When S2As2O9 [P21/c, #14] (at 2 GPa) is calculated with HSE12, the calculated smallest direct gap is 6.577 eV.